DFT results

## diamond (carbon), defect pair of a substitutional P dopant and a substitutional As dopant (PC–AsC)
HSE results
E<sub>bind</sub> for As<sub>C</sub><sup>•</sup> + P<sub>C</sub><sup>•</sup> -> (As<sub>C</sub>-P<sub>C</sub>)<sup>••</sup> (> 0 is attractive): -2.92 eV